When a Feᵢ center in sellaite (magnesium difluoride) is calculated with r²SCAN with HSE06 band edges (remark: a lower state may be missing; an unsure finite-size correction; such peaks were too low in GaN), the vertical emission energy for radiative hole capture by the +1 state is 3.78 eV.
We ran DFT-r2SCAN on N on O's site in amorphous In-Ga-Zn oxide (In:Ga:Zn = 2:3:1) (at an O site originally bonded to Ga at 1.81 Å, Ga at 1.87 Å, In at 2.25 Å) (remark: a learned potential made the glass; not checked against measurements, and a related check on crystals missed; one site in one model) and found that its (1+/1-) charge transition level above the VBM is 0.71 eV.
We ran ωB97M-V/SMD//B3LYP-D4 on the first intermediate in the aqueous cleavage of the Si-N bond of Si(OH)F2-NHSiH3 (a cluster model of silicon nitride) by HF with H3PO4 (3 further explicit waters, etchant at 1 mol/L, its parts already together, associative path; at this point: adduct) and found that its bond order (Wiberg) of the Si–N linkage to the departing fragment is 0.69, its IAO charge on the central Si atom is 1.96 e and its IAO atomic charge on the departing N atom is -1.16 e.
We ran r²SCAN ΔSCF on HSE06 geometries on an O atom (bonded to 2 Si at 1.61 to 1.65 Å with an angle of 153°; 3.2 Å from the defect's centre; 0.4 Å into the amorphous SiO2 from the interface) at interstitial O (charge 0; 0.3 Å into the Si from the interface) in a stack of SiO₂ on (110) silicon (remark: atoms' shifts narrowly missed their lab check; one small model of the interface) and found that its O 1s core-electron binding energy shift (ΔCEBE), zeroed at the interior average of the amorphous SiO₂ film without the defect is -0.88 eV.
We ran DFT-PBEsol on the band of the bend of OH bonded to two Hf (the higher in wavenumber of 2 such; one mode per cell) at the reacting site before the step O-MoF5* + H2O → O-MoF4(OH)* + HF (earlier: MoF6 binds at O-H and loses F as HF) on hydroxylated monoclinic HfO₂(1̄11) slab carrying 2.3 bridging and 2.3 terminal OH groups per square nanometer (1.3 nm² cell) (remark: not checked against measurements; other bonds also changed, which the equation doesn't show) and found that its IIR per cell (E ⊥ surface) is 12 km/mol.
We ran r²SCAN-D4//ωB97X-D3(BJ) on gaseous WCl5(py)⁻ (triplet, anion of: pentachloro(pyridine)tungsten) (remark: the singlet is spin-contaminated, so the true gap is probably about twice this) and found that its triplet-to-singlet electronic energy change is 0.28 eV.
We ran DFT-HSE06 on La,V-codoped polar orthorhombic HfO₂ (Pca2₁) with 3.12% La and 3.12% V on the cation sites (stress-free, one quasi-random Hf30LaVO64 cell) (remark: not checked against measurements) and found that its BH is 181 GPa and its Hill shear modulus, GH is 97 GPa.
When the aqueous conversion of [Ce(C2H5O7P2)(H2O)6] (dodecahedral, doublet, ligand bound by 2 phosphoryl O, protonated at alcohol O and phosphoryl O) to [Ce(C2H5O7P2)(H2O)5] (capped trigonal prismatic, doublet, ligand bound by 2 phosphoryl O, protonated at alcohol O and phosphoryl O) (balanced by liquid water; ligand, in any protonation state: 1-hydroxyethane-1,1-diphosphonate) is calculated with r²SCAN-D4/SMD//B3LYP-D4 with no outer waters (remark: not checked against measurements; Ce's f orbital was held fixed, which can move it by several kJ/mol), the standard Gibbs energy change at 25 °C is 5.5 kJ/mol.